Crystal	Symmetry	Functional	Largest atomic magnetic moment [μ_B]	μ_0M_s [T]	abs(P(E_F)) [%]	Energy of the lowest non-ferromagnetic order relative to the ferromagnetic state [meV per magnetic atom]
Fe2GaGe	P4/mmm	r²SCAN	2.65	0.00	0.00	-34